DFT results

compound & space group & case & theory & remark & local spin population from Voronoi analysis [electrons] \\
\hline
4H-SiC & P63mc & Ga on Si's site next to Mg on Si's site, 4H polytype, charge -1, spin 1, on the hexagonal site of Si and the quasi-cubic site of Si, about C1 symmetry, nucleus: Si with 4 C at 1.81 to 1.89 Å, 1.81 Å from the atom with the most spin & DD-PBE0 on HSE06 geometries & the ground state is unsure & 0.006 \\
hafnium dioxide & Pca21, #29 & F–Y complex (FO–YHf), charge +1, spin 1/2, on the O site with 3 Hf at a mean 2.10 Å, about C1 symmetry, nucleus: Hf with 7 O at 2.04 to 2.22 Å, 2.17 Å from the atom with the most spin & PBEsol on HSE06 geometries & the electron may be partly the host's own & -0.011 \\